Simulation summary

r²SCAN run on Ca3Al2Ge2 [C2/m] finished: mean Bader basin volume (Ca) = 15.5 Å³, mean Bader basin volume (Al) = 25.5 Å³, mean Bader basin volume (Ge) = 39.0 Å³